| Formula | Method | Result |
|---|---|---|
| Al for Si in plane 1 (site 5, with 2 Ti and 3 Si as neighbours) at a contact of amorphous Ti0.50Si0.50 on Si, wide sample 9 | r2SCAN (VASP, unrelaxed, cutoff ev: 450, datasets: semicore) | E_seg relative to the bulk -1.05 eV; ΔΦBn 0.071 eV |
| (213̄0) ruthenium grain boundary | PET-MAD (a learned potential) | grain boundary energy (GBE) 1.505 J/m^2; volume expansion per unit boundary area 0.228 angstrom |
| oxygen adsorbed on Ti(0001) with a subsurface V layer | the mean of r2SCAN and BEEF-vdW | oxygen adsorption energy (θ = 1/4 ML) -6.21 eV; differential O adsorption energy from 1/4 to 1/2 ML -5.70 eV; surface–subsurface layer swap energy with adsorbed O 0.38 eV atom⁻¹ |
| H₃Si–F bond activation via GaF insertion | r2SCAN (PySCF) | product energy relative to separated reactants 28.51 kJ mol⁻¹ |